{"formula": "TiCoNi2", "sg": "P4/mmm", "xc": "SevenNet-0 (machine-learned potential)", "Hill shear modulus [GPa]": 56.25, "polycrystalline Young's modulus (Hill) [GPa]": 153.2, "elastic modulus C11 [GPa]": 232.1, "elastic modulus C12 [GPa]": 168.7, "elastic modulus C13 [GPa]": 154.5, "elastic modulus C33 [GPa]": 240.2}
{"formula": "Ca2LuPt7P3", "sg": "I-4m2", "xc": "PBEsol", "B_0 [GPa]": 164}
{"formula": "InGa3Al2N6", "sg": "C222", "case": "-3% biaxial strain in (001), no Poisson relaxation", "xc": "LDA", "strain energy [meV/atom]": 28.82, "avg. in-plane stress (+ = tension) [GPa]": -14.30}
{"formula": "Fe2Co3Ga", "sg": "P-3m1", "case": "+2% biaxial strain parallel to (0001)", "xc": "PBEsol", "remark": "doubtful", "strain energy [meV/atom]": 11.80}
{"formula": "K3GaH2F4", "sg": "C2/m", "xc": "PBEsol", "electron effective mass [m_e]": 1.17}
{"formula": "ScAg3As2O8", "sg": "C2/m", "case": "+0.8% biaxial strain parallel to (100)", "xc": "MS2", "remark": "doubtful", "direction-averaged hole mass m_h (harmonic mean) [m_e]": 3.793}
{"formula": "Sc4P2SbAsO16", "sg": "Immm", "xc": "HSE06", "calculated VBM–CBM gap [eV]": 2.75}
{"formula": "V2Cu", "sg": "Fmmm", "case": "+2.4% biaxial strain parallel to (001)", "xc": "r²SCAN", "remark": "doubtful: the k-mesh, or the interpolation on it, may be too coarse", "average DOS within approximately ±0.2 eV of the Fermi level [states/eV per atom]": 0.845}
{"formula": "Sr2RuAlO6", "sg": "Fm-3m", "case": "+1% biaxial strain parallel to (001)", "xc": "PBEsol", "remark": "not the ground state", "volume per atom [A^3/atom]": 11.4}
{"formula": "Pb2BiNbO6", "sg": "C2/m", "xc": "PBEsol", "direction-averaged hole mass m_h (harmonic mean) [m_e]": 0.485, "Hill shear modulus [GPa]": 33.22, "polycrystalline Young's modulus (Hill) [GPa]": 91.48, "Hill-averaged Poisson ratio": 0.377, "isotropic aggregate V_P [km s⁻¹]": 4.298}
{"formula": "BaAl2HfO6", "sg": "R-3", "xc": "MACE-MPA-0+D3(BJ) (machine-learned potential)", "Hill shear modulus [GPa]": 46.11, "polycrystalline Young's modulus (Hill) [GPa]": 120.6, "elastic modulus C11 [GPa]": 245.4, "elastic modulus C12 [GPa]": 83.51, "elastic modulus C13 [GPa]": 40.48, "elastic modulus C33 [GPa]": 156.7}
{"formula": "KCaClBr2", "sg": "Cmcm", "xc": "PBEsol", "polycrystalline shear wave velocity [km s⁻¹]": 1.904, "Debye temperature derived from elastic moduli [K]": 204.1}
{"formula": "LaAgC", "sg": "P4/nmm", "xc": "r²SCAN", "formation energy per atom [eV atom⁻¹]": 0.40}
{"formula": "Pb3SnTi2O9", "sg": "Pm", "xc": "PBEsol", "formation energy per atom [eV atom⁻¹]": -2.06}
{"formula": "Sr2AgMg", "sg": "P21/m", "xc": "PBEsol", "lowest Γ-point phonon frequency excluding acoustic modes (imaginary reported as negative) [cm^-1]": 42.44}
{"formula": "NbW2MoS8", "sg": "P3m1", "case": "+1.2% uniaxial strain along [1-100]", "xc": "HSE06", "average DOS within approximately ±0.4 eV of the Fermi level [states/eV per atom]": 0.169}